{"formula": "hydroxylated m-HfO₂(1̄11) with terminal and bridging OH coverages of 2.3 and 2.3 nm⁻²", "case": "surface Hf atom (bonded to 6 O; 2.1 Å below the adsorbate-free surface's top heavy atom) beside the adsorbed product of the step O-H* + (O)2Hf(NMe2)2* → (O)3Hf(NMe2)* + HNMe2 (earlier: Hf(NMe2)4 binds at O-H and loses NMe2 as HNMe2, then the grafted group loses NMe2 as HNMe2 to another O-H), at a coverage of 0.76/nm²", "xc": "r²SCAN on r²SCAN+rVV10 geometries", "remark": "the product may have lower forms", "Bader charge of Hf (ground state) [e]": 2.59, "Bader charge of Hf (with the core hole, counting its charge) [e]": 2.73}